* tetragonal PbCsCl<sub>3</sub> (space group I4/mcm, #140): PBEsol calculated E<sub>g</sub> 2.08 eV
* Au5PdSn2 (space group Pmm2): SevenNet-l3i5 (machine-learned potential) (remark: doubtful: it relaxed to a cell whose proportions differ from the given one's by over 8%) E<sub>form</sub> -0.13 eV atom⁻¹
* monoclinic CrTi<sub>8</sub>Na<sub>2</sub>O<sub>19</sub> (space group C2/m, #12): PBE+U largest atomic spin magnetic moment 2.400 Bohr magnetons
* h-ScN: r²SCAN calculated smallest direct gap 1.550 eV; vs experiment: ScN (rock-salt, Fm-3m): smallest direct gap = 2.1 eV
* monoclinic Ti<sub>3</sub>ZrO<sub>8</sub> (space group P2/m, #10), (100) in-plane biaxial strain of -1.5%: PBE maximum distance from O to its first-shell neighbors 2.133 Å, out-of-plane strain ε<sub>⊥</sub> for the (100) orientation 1.855 %
* hexagonal Ga<sub>2</sub>Ca (space group P6<sub>3</sub>/mmc, #194), (0001) in-plane biaxial strain of +2%: optB88-vdW (remark: doubtful: the pseudopotential, basis or grid may have caused an error; without LO-TO splitting) ω<sub>max</sub>(Γ) 233 cm⁻¹
* gamma-Ag<sub>3</sub>SI: PBE E<sub>form</sub> -0.13 eV atom⁻¹
* FeSe, sheet, on the lattice of FeTe: PBEsol (remark: doubtful: the cells may be in different spin or electronic states, so their differences needn't come from the stated change) work function Φ 4.31 eV
* WS2, sheet: PBEsol ionization potential (IP) 5.73 eV
* rhombohedral InNa (space group R-3m, #166): PBE density of states N(E) averaged over approximately E<sub>F</sub> ± 0.2 eV 0.462 states/eV per atom, avg. Fermi velocity v<sub>F</sub> 8.908 10⁵ m/s
* trigonal Zn<sub>5</sub>MgO<sub>6</sub> (space group P31m, #157): PBE mean atomic volume 12.3 Å3/atom
* trigonal ReTaS<sub>2</sub>Se<sub>2</sub> (space group P3m1, #156): PBE+D3(BJ) mean atomic volume 19.0 Å3/atom
* cubic AuNi<sub>7</sub> (space group Fm-3m, #225): PBEsol unit-cell edge length a 7.121 Å, mass density 11.18 g/cc, average nearest-neighbor distance 2.518 Å, distance from nickel to the closest atom in its first coordination shell 2.518 Å, maximum distance from Ni to its first-shell neighbors 2.518 Å
* tetragonal TaFeBa<sub>2</sub>O<sub>6</sub> (space group P4/mmm, #123): PBEsol (remark: not the ground state) mean atomic volume 13.1 Å3/atom
* orthorhombic Cu<sub>2</sub>Mg<sub>2</sub>SiGeO<sub>8</sub> (space group Imm2, #44): PBEsol maximum distance from Si to its first-shell neighbors 1.679 Å
* cubic Al<sub>4</sub>As<sub>3</sub>P (space group P-43m, #215): PBE mass density 3.304 g/cc, average nearest-neighbor distance 2.435 Å, unit-cell edge length a 5.675 Å, average of the 4 shortest interatomic distances from the Al site 2.458 Å